Computed values

At the optB88-vdW level, GeSb2Se2Te2 in R3m (remark: doubtful: it includes the strain energy of another functional's geometry) shows an energy of formation of -0.2 eV/atom.